| Compound | Space group | System | observed | Theory | Calculated band-gap energy [eV] |
|---|---|---|---|---|---|
| ZrTiHf4S12 | - | two-dimensional crystal | - | DFT-PBEsol | 0.7 |
| ordered ScGa0.5Al0.5O3 | #146 | - | - | hybrid DFT (HSE06) | 6.3 |
| ordered GaSe0.5S0.5 | #164 | two-dimensional crystal, 1 layer | - | PBE+D3(BJ) | 2.2 |
| NbS2Cl2 | #12 | - | band gap 1.89 eV (single crystal, 298 K, indirect, optical absorption) | PBE+D3(BJ) | 1.3 |